First-principles data

Cu5 V1 (P2/m) was studied in r²SCAN, where its volume equals 12.2 Å³/atom. Within SevenNet-0+D3(BJ) (machine-learned potential), Ag2 S1 Se4 Sr2 Zr1 (Cm) is found to have a volume of 24.1 Å³/atom.